First-principles data

When Ni12Y [I4/mmm] (transition: Curie) is calculated with PBE force theorem, the paramagnetic Curie temperature θp (force theorem) is 250 K, the magnon bandwidth from the magnetic force theorem is 366 meV and the Dsw (magnetic force theorem) is 503 meV Å².